Within DFT (PBE), Mg3Zn2S5 (Immm) (-2% uniaxial strain along [010]) is found to have a theoretical band gap E_g of 1.1 eV.

SnGeSeTe (P4mm) (+1.5% uniaxial strain along [100]) was studied in DFT (PBEsol), where its volume equals 27 Å^3/atom.

Cu2 Ge1 Mg1 Te4 (No. 82) was studied in PET-MAD-S 1.6 (machine-learned potential), where its lowest ω_opt(Γ) (< 0 if imaginary) equals 53.76 cm-1.

Experimentally, unstrained TiO2 (rutile, P42/mnm) has a = 4.58, c = 2.95 Å and a density of 4.2 g/cm³. rutile TiO2 (No. 136) ((100) plane strained biaxially by -3%) was studied in DFT (PBE), where its c-axis length equals 2.875 angstrom, its calculated density equals 4.259 g cm⁻³, its mean nearest-neighbour (NN) spacing equals 1.933 angstrom, its shortest center-to-vertex distance in the O coordination polyhedron equals 1.933 angstrom, its longest center-to-vertex distance in the O coordination polyhedron equals 2.008 angstrom and its ε_zz (z normal to the (100) plane) equals 3.583 %.

Within DFT (r2SCAN), Ge1 O8 Si2 Sn1 (No. 143) (at 4 gigapascals) is found to have a unit-cell edge length a of 5.005 angstrom, a c-axis length of 9.164 angstrom, a calculated density of 3.137 g cm⁻³, a mean nearest-neighbour (NN) spacing of 1.667 angstrom, a shortest center-to-vertex distance in the Sn coordination polyhedron of 1.892 angstrom and a longest center-to-vertex distance in the Sn coordination polyhedron of 1.931 angstrom.

Ta5V5N12 (tantalum vanadium nitride) (No. 150) was studied in DFT (PBEsol), where its mean density of states in a window of roughly ±0.4 eV centred on E_F equals 0.329 states/eV per atom, its spin polarization ratio near the Fermi energy equals 49.84 % and its largest atomic spin magnetic moment equals 0.721 μB.

Within DFT (PBE), HfZr2TiO8 (hafnium zirconium titanium oxide) (No. 35) ((001) plane strained biaxially by +1.6%) is found to have an E_strain of 5.925 meV atom⁻¹ and a ⟨σ_∥⟩ (tension positive) of 4.940 GPa.

Within DFT (PBE), TiMo2NiSi4 (titanium molybdenum nickel silicide) (No. 6) is found to have a shortest center-to-vertex distance in the Ni coordination polyhedron of 2.324 angstrom and a longest center-to-vertex distance in the Ni coordination polyhedron of 2.549 angstrom.

In2ScAl2N5 (R3m) was studied in DFT (PBE), where its ΔE_f equals -0.7 eV per atom.

Measurements on Ti3Al (ε) find a formation enthalpy of -110 kJ/mol. Ti3Al intermetallic (No. 139) was studied in DFT (PBEsol), where its ΔE_f equals -0.3 eV per atom.

Sc2AlGaO6 (scandium aluminum gallium oxide) (No. 146) ((0001) plane strained biaxially by +3.6%) was studied in DFT (PBEsol), where its average electron effective mass equals 0.57 m_e.

ZrMoPd6 intermetallic (No. 25) was studied in DFT (PBEsol) (remark: doubtful: it includes the strain energy of another functional's geometry), where its ΔE_f equals -0.4 eV per atom.